DFT results

titanium orthosilicate [F-43m]; GGA-PBEsol; formation energy from the elements: -2.96 eV per atom
RbAgI2 [P-3m1]; SevenNet-l3i5 (machine-learned potential); formation energy from the elements: -0.90 eV per atom
HfSnSe2Te2, sheet; r²SCAN (remark: doubtful: it includes the strain energy of another functional's geometry); formation energy from the elements: -0.69 eV per atom
FeRu3Zn2Ge2 [I4mm]; GGA-PBE; formation energy from the elements: -0.05 eV per atom
Ba2ScSbO6 [P4/mmm]; SevenNet-l3i5 (machine-learned potential); formation energy from the elements: -2.59 eV per atom
YPaO4 [I41/amd]; GGA-PBEsol; formation energy from the elements: -3.80 eV per atom
MnPtNi2 [Pmmm]; PET-OMat-S (machine-learned potential); formation energy from the elements: -0.14 eV per atom
Y8MnGa3 [P63mc]; GGA-PBE; formation energy from the elements: -0.32 eV per atom
BiSb [P2/m]; MS2; formation energy from the elements: 0.01 eV per atom
cotunnite-type tin(II) chloride [Pnma]; rev-vdW-DF2; formation energy from the elements: -1.19 eV per atom [lab value: formation enthalpy -328 kJ/mol, or -1.133 eV/atom (298 K)]
Bi3SbSTe5 [P1]; PBE+D3(BJ) (remark: doubtful: it relaxed to a cell whose proportions differ from the given one's by over 8%); formation energy from the elements: -0.22 eV per atom
Sc2PbZrO6 [R32]; GGA-PBE (remark: doubtful: it includes the strain energy of another functional's geometry); formation energy from the elements: -2.80 eV per atom
CoPtGeSi [P21]; LDA (remark: doubtful: it includes the strain energy of another functional's geometry); formation energy from the elements: -0.36 eV per atom
TaTiN2 [P-6]; GGA-PBE; formation energy from the elements: -1.29 eV per atom
Mg2Zn2SSeTe2 [P4mm]; LDA (remark: doubtful: it includes the strain energy of another functional's geometry); formation energy from the elements: -0.64 eV per atom
KAgH2O2 [Pm]; PBE+D3(BJ) (remark: doubtful: it relaxed to a cell whose proportions differ from the given one's by over 8%); formation energy from the elements: -0.90 eV per atom
AuSbPCl [P3m1]; SCAN (remark: doubtful: it includes the strain energy of another functional's geometry); formation energy from the elements: -0.04 eV per atom
Nb3CoNi4Si4 [Pm]; r²SCAN; formation energy from the elements: -0.61 eV per atom
CsNdTe2 [R-3m]; GGA-PBEsol; formation energy from the elements: -1.34 eV per atom
Pt2GaSb [Pmn21]; SevenNet-0 (machine-learned potential); formation energy from the elements: -0.55 eV per atom
MoIr [P-3m1]; MACE-MPA-0 (machine-learned potential); formation energy from the elements: -0.06 eV per atom
Cd2MnVO6 [Cmcm]; PBE+U; formation energy from the elements: -1.50 eV per atom
NaSnP [P63mc]; PET-MAD-S 1.6 (machine-learned potential); formation energy from the elements: -0.41 eV per atom
FeCo2Ni [P4mm]; revTPSS (remark: doubtful: it includes the strain energy of another functional's geometry); formation energy from the elements: 0.00 eV per atom